Q: What does HSE06 ΔSCF give for a Si atom (bonded to 4 Si at 2.34 to 2.35 Å; 2.6 Å from the defect's centre; 6.5 Å into the Si from the interface) at interstitial H (charge -1; 8.2 Å into the Si from the interface) in a stack of SiO2/Si(110) stack (remark: atoms' shifts narrowly missed their lab check; one small model of the interface; the frozen core made Si's shifts 12% too large in test molecules)?
A: The Si 2p binding energy shift with respect to the average in the interior of defect-free silicon is -0.53 eV.